At the hybrid DFT (HSE06) level, KAlSeS (space group C2) (remark: doubtful: it includes the strain energy of another functional's geometry) shows an energy of mixing from KAlS2 and KAlSe2 in the C2 structure of 7.247 meV/atom.